{"compound": "PbSn2O6", "space_group": "P42/mnm, tetragonal", "method": "DFT (r2SCAN)", "shear modulus [GPa]": 81, "Young's modulus [GPa]": 211}
{"compound": "MgCdBe2Te4", "space_group": "Pc, monoclinic", "method": "DFT (r2SCAN)", "shear modulus [GPa]": 23, "Young's modulus [GPa]": 60}
{"compound": "Ti2CSe2", "space_group": "P-3m1", "method": "DFT (r2SCAN)", "shear modulus [GPa]": 21, "Young's modulus [GPa]": 55}
{"compound": "W2SiSe6", "space_group": "Aem2, orthorhombic", "method": "DFT (r2SCAN)", "shear modulus [GPa]": 13, "Young's modulus [GPa]": 33}